Simulation summary

crystal	symmetry	functional	result
Au1 In1 Zn11	C2/m	DFT-r2SCAN	mean Bader charge (Au) -0.97 e; mean Bader charge (Zn) 0.06 e; mean Bader charge (In) 0.27 e
La4GaBiO	Cmcm	r2SCAN+rVV10	mean Bader charge (La) 1.26 e; mean Bader charge (Ga) -1.83 e; mean Bader charge (Bi) -1.77 e; mean Bader charge (O) -1.43 e
Hg3(SO4)2(OH)2·H2O	C2/c	r2SCAN+rVV10	mean Bader charge (Hg) 1.21 e; mean Bader charge (H) 0.64 e; mean Bader charge (S) 4.03 e; mean Bader charge (O) -1.30 e
Mg1 Pt4 Sc2 Zn1	R-3m	DFT-r2SCAN	mean Bader charge (Sc) 1.70 e; mean Bader charge (Mg) 1.62 e; mean Bader charge (Pt) -1.38 e; mean Bader charge (Zn) 0.52 e
C14H10BrN3	Cc	r2SCAN+rVV10	mean Bader charge (C) 0.14 e; mean Bader charge (H) 0.11 e; mean Bader charge (N) -0.99 e; mean Bader charge (Br) -0.11 e
Al1 Au1 Ca1 In1	C2/m	DFT-r2SCAN	mean Bader charge (Ca) 1.38 e; mean Bader charge (Au) -2.20 e; mean Bader charge (In) -0.11 e; mean Bader charge (Al) 0.93 e
BaCuIn2	Cmcm	DFT-r2SCAN	mean Bader charge (Ba) 1.21 e; mean Bader charge (Cu) -0.51 e; mean Bader charge (In) -0.35 e
Cu1 Pt7	Fm-3m	DFT-r2SCAN	mean Bader charge (Pt) -0.07 e; mean Bader charge (Cu) 0.50 e
Sc3CuZn	Cmcm	DFT-r2SCAN	mean Bader charge (Sc) 1.19 e; mean Bader charge (Cu) -1.72 e; mean Bader charge (Zn) -1.65 e
F5 O1 Rb2 V1	I4mm	DFT-r2SCAN	mean Bader charge (Rb) 0.92 e; mean Bader charge (V) 2.49 e; mean Bader charge (O) -0.83 e; mean Bader charge (F) -0.70 e
Co11 Ga5 Mn4	R-3m	DFT-r2SCAN	mean Bader charge (Mn) 0.53 e; mean Bader charge (Co) -0.28 e; mean Bader charge (Ga) 0.20 e
Ti2MoIr	P4/mmm	DFT-r2SCAN	mean Bader charge (Ti) 1.33 e; mean Bader charge (Mo) -0.68 e; mean Bader charge (Ir) -1.99 e
RhPdZnIn	F-43m	DFT-r2SCAN	mean Bader charge (Rh) -0.64 e; mean Bader charge (Pd) -0.53 e; mean Bader charge (Zn) 0.45 e; mean Bader charge (In) 0.71 e
Ag1 Bi2 O6 Pd1	R3	DFT-r2SCAN	mean Bader charge (Ag) 0.80 e; mean Bader charge (Bi) 2.02 e; mean Bader charge (Pd) 1.45 e; mean Bader charge (O) -1.05 e
Ca1 Rh1 Si4	C2/m	DFT-r2SCAN	mean Bader charge (Ca) 1.40 e; mean Bader charge (Rh) -1.35 e; mean Bader charge (Si) -0.01 e
InAl3As4	P-43m	DFT-r2SCAN	mean Bader charge (In) 0.83 e; mean Bader charge (Al) 2.07 e; mean Bader charge (As) -1.76 e
BaSr2CaPt	P4/mmm	DFT-r2SCAN	mean Bader charge (Ba) 0.50 e; mean Bader charge (Sr) 0.99 e; mean Bader charge (Ca) 0.56 e; mean Bader charge (Pt) -2.79 e
Hf3 Sc1	Imm2	DFT-r2SCAN	mean Bader charge (Sc) 1.20 e; mean Bader charge (Hf) -0.40 e
Cr1 Pt5 Sb1	P4/mmm	DFT-r2SCAN	mean Bader charge (Cr) 1.19 e; mean Bader charge (Pt) -0.43 e; mean Bader charge (Sb) 0.95 e
La2Mg3Zn2	C2/m	DFT-r2SCAN	mean Bader charge (La) 1.08 e; mean Bader charge (Mg) 0.60 e; mean Bader charge (Zn) -1.98 e
Fe5CoPt4	Pmmm	DFT-r2SCAN	mean Bader charge (Fe) 0.68 e; mean Bader charge (Co) -0.02 e; mean Bader charge (Pt) -0.85 e
I1 O6 Pb1 Rh1	P312	DFT-r2SCAN	mean Bader charge (Pb) 1.59 e; mean Bader charge (Rh) 1.45 e; mean Bader charge (I) 3.41 e; mean Bader charge (O) -1.08 e
Ba3ZnAl4	Pmmn	DFT-r2SCAN	mean Bader charge (Ba) 1.14 e; mean Bader charge (Zn) -1.15 e; mean Bader charge (Al) -0.57 e
Ga3 Nb1 Zr4	I4/mcm	DFT-r2SCAN	mean Bader charge (Zr) 1.10 e; mean Bader charge (Nb) 0.24 e; mean Bader charge (Ga) -1.54 e